{"compound": "hexagonal Hf₃NiRh₂Al₃", "space_group": "P-62m", "method": "DFT (r2SCAN)", "ε″ (interband, 0.5 eV)": 34, "ε″ (interband, 0.75 eV)": 15, "ε″ (interband, 1 eV)": 25, "ε″ (interband, 1.25 eV)": 37, "ε″ (interband, 1.5 eV)": 34, "ε″ (interband, 2 eV)": 21}
{"compound": "orthorhombic SrNi₆In₆", "space_group": "Immm", "method": "DFT (r2SCAN)", "ε″ (interband, 0.5 eV)": 77, "ε″ (interband, 0.75 eV)": 50, "ε″ (interband, 1 eV)": 39, "ε″ (interband, 1.25 eV)": 32, "ε″ (interband, 1.5 eV)": 22, "ε″ (interband, 2 eV)": 14}
{"compound": "orthorhombic WNiSi", "space_group": "Pnma", "method": "DFT (r2SCAN)", "ε″ (interband, 3 eV)": 14, "ε″ (interband, 5 eV)": 13}
{"compound": "monoclinic Sr₂Pd₂In₃", "space_group": "C2/m", "method": "DFT (r2SCAN)", "ε″ (interband, 3 eV)": 8.4, "ε″ (interband, 5 eV)": 4.4}
{"compound": "hexagonal Mn₂AuC", "space_group": "P6₃/mmc", "method": "DFT (r2SCAN)", "ε″ (interband, 3 eV)": 13, "ε″ (interband, 5 eV)": 9.0}
{"compound": "Nb2MoB6", "space_group": "P6/mmm", "method": "DFT (r2SCAN)", "ε″ (interband, 3 eV)": 7.6, "ε″ (interband, 5 eV)": 9.3}
{"compound": "tetragonal BaPdSnSi₂", "space_group": "I4mm", "method": "DFT (r2SCAN)", "ε″ (interband, 0.5 eV)": 45, "ε″ (interband, 0.75 eV)": 27, "ε″ (interband, 1 eV)": 30, "ε″ (interband, 1.25 eV)": 15, "ε″ (interband, 1.5 eV)": 12, "ε″ (interband, 2 eV)": 17}
{"compound": "orthorhombic Ir₅In₃", "space_group": "Cmmm", "method": "DFT (r2SCAN)", "ε″ (interband, 0.5 eV)": 100, "ε″ (interband, 0.75 eV)": 62, "ε″ (interband, 1 eV)": 48, "ε″ (interband, 1.25 eV)": 43, "ε″ (interband, 1.5 eV)": 33, "ε″ (interband, 2 eV)": 20}